DFT results

We ran HSE06 on CdHgSe₃Zn [Cc, #9] (uniaxial strain ε = +1% along [010]) and found that its maximum first-shell Zn–neighbour separation r_max is 2.495 Å and its avg. transverse strain εT is -0.331 %. We ran r²SCAN on ordered Zn₀.₇₅Cd₀.₂₅S₀.₂₅Se₀.₅Te₀.₂₅ [P1, #1] (uniaxial strain ε = -0.8% along [001]) and found that its maximum first-shell Zn–neighbour separation r_max is 2.617 Å and its avg. transverse strain εT is 0.242 %. We ran r²SCAN on ZnGeO3 [Amm2] and found that its maximum first-shell Zn–neighbour separation r_max is 2.105 Å. When wurtzite-derived zinc silicon nitride (+1% (001) biaxial strain) is calculated with r²SCAN, the maximum first-shell Zn–neighbour separation r_max is 2.076 Å and the strain perpendicular to the (001) plane is -0.459 %. We ran HSE06 on Zn2HfO4 [C2/m] (+1% biaxial strain in the (010) plane) and found that its maximum first-shell Zn–neighbour separation r_max is 2.066 Å and its strain perpendicular to the (010) plane is -0.670 %. When ordered Sr₀.₅Ca₀.₅YAu₂Zn₂ [C2/m, #12] (-1.2% (001) biaxial strain) is calculated with r²SCAN, the maximum first-shell Zn–neighbour separation r_max is 2.628 Å and the strain perpendicular to the (001) plane is 1.254 %. When ordered Mg₀.₅Zn₀.₅S₀.₇₅Te₀.₂₅ [Amm2, #38] is calculated with r²SCAN, the maximum first-shell Zn–neighbour separation r_max is 2.587 Å. We ran HSE06+D3 on C₂H₆Zn [P2₁/c, #14] (under 1.5 GPa) and found that its maximum first-shell Zn–neighbour separation r_max is 1.933 Å and its volume strain εV is -12.53 %. We ran HSE06 on ordered ZnS₀.₄Se₀.₂Te₀.₄ [Cm, #8] (+2% (001) biaxial strain) and found that its maximum first-shell Zn–neighbour separation r_max is 2.690 Å and its strain perpendicular to the (001) plane is -1.853 %. We ran r²SCAN on ordered Mg₀.₅Zn₀.₅O [Cmmm, #65] (under 3 GPa) and found that its maximum first-shell Zn–neighbour separation r_max is 1.999 Å and its volume strain εV is -2.260 %. When BeSeTe₄Zn₄ [Imm2, #44] (+1.5% (100) biaxial strain) is calculated with r²SCAN, the maximum first-shell Zn–neighbour separation r_max is 2.656 Å and the strain perpendicular to the (100) plane is -0.917 %. We ran r²SCAN on Hg₂MnS₂Se₂Zn [P1, #1] (-1.5% (001) biaxial strain) and found that its maximum first-shell Zn–neighbour separation r_max is 2.454 Å and its strain perpendicular to the (001) plane is 1.245 %. When Mg₂O₃Zn [Immm, #71] (under 2 GPa) is calculated with r²SCAN, the maximum first-shell Zn–neighbour separation r_max is 2.134 Å and the volume strain εV is -1.087 %. When CdS₃Zn₂ [Cc, #9] (under 4 GPa) is calculated with r²SCAN, the maximum first-shell Zn–neighbour separation r_max is 2.315 Å and the volume strain εV is -4.872 %. We ran HSE06 on ordered Cd₀.₄Zn₀.₆O [Cm, #8] (uniaxial strain ε = +1.2% along [100]) and found that its maximum first-shell Zn–neighbour separation r_max is 2.005 Å and its avg. transverse strain εT is -0.420 %. When Au₂Si₅Sr₂Zn [Amm2, #38] (uniaxial strain ε = +0.5% along [100]) is calculated with r²SCAN, the maximum first-shell Zn–neighbour separation r_max is 2.614 Å and the avg. transverse strain εT is -0.157 %. When Hg₃Se₄Te₂Zn₃ [Cm, #8] (under 0.5 GPa) is calculated with r²SCAN, the maximum first-shell Zn–neighbour separation r_max is 2.652 Å and the volume strain εV is -0.935 %. When ZnBiI [Cmcm] (-1.6% uniaxial strain along [001]) is calculated with r2SCAN+D3(BJ), the maximum first-shell Zn–neighbour separation r_max is 2.696 Å and the avg. transverse strain εT is 0.618 %. We ran r²SCAN on NiRuY₂Zn [Imm2, #44] and found that its maximum first-shell Zn–neighbour separation r_max is 2.622 Å. We ran HSE06 on S₅TeZn₆ [Cm, #8] (uniaxial strain ε = +2% along [010]) and found that its maximum first-shell Zn–neighbour separation r_max is 2.598 Å and its avg. transverse strain εT is -0.573 %. We ran r²SCAN on ordered HfPtZn₀.₅Hg₀.₅ [C2/m, #12] (+1.6% (001) biaxial strain) and found that its maximum first-shell Zn–neighbour separation r_max is 3.269 Å and its strain perpendicular to the (001) plane is -1.478 %. We ran r²SCAN on Cu₂Se₃SnTeZn [Cm, #8] (+1.2% (001) biaxial strain) and found that its maximum first-shell Zn–neighbour separation r_max is 2.647 Å and its strain perpendicular to the (001) plane is -1.468 %. When BaZnO₂ (barium zinc oxide) [Cmcm, #63] (-1% (010) biaxial strain) is calculated with r²SCAN, the maximum first-shell Zn–neighbour separation r_max is 1.999 Å and the strain perpendicular to the (010) plane is 0.748 %. When Mg3ZnO4 [Imm2] (at 12 GPa) is calculated with r²SCAN, the maximum first-shell Zn–neighbour separation r_max is 2.109 Å and the volume strain εV is -6.865 %.